First-principles data

Crystal; System; Theory; Remark; Adsorption energy for molecular (undissociated) adsorption, negative if favorable [eV]
model ruthenium native oxide, disordered RuO2 on Ru(0001), OH density 3.8 per nm²; "HfCl4 adsorbed on a full inhibitor layer of butanethiol (bound by BuSH + OH* → C4H9S* + H2O; 3.8 per nm²), 1.57 nm² supercell"; rev-vdW-DF2//r²SCAN+rVV10; "not checked against measurements; includes a rearrangement of the surface; its electronic state is in doubt; one patch of a glass that a learned potential made"; -1.07